Simulation summary

| Formula | Symmetry | Theory | E_f [eV atom⁻¹] |
|---|---|---|---|
| Mn5Ni8Ge3 | Pm-3m | r²SCAN | -0.27 |